Crystal & Case & Functional & Remark & Result \\
\hline
film of hexagonal ZrB$_{2}$ (0001) on rhombohedral NaBiO$_{3}$ (0001) & - & r2SCAN+rVV10 with HSE06 band edges & this method failed a lab check: a barrier's change between two metals on one substrate & φ$_{Bn}$ -0.75 eV; φ$_{Bp}$ 3.39 eV \\
CoSi$_{2}$(001)/Si$_{0.5}$Ge$_{0.5}$(001) interface with interstitial H & 1.62×10¹⁴ atoms/cm² & HSE & a nearly equal site gives another shift; an idealized interface; the same calculation in r2SCAN failed its lab check & electron barrier height 0.73 eV; φ$_{B}$,p 0.20 eV \\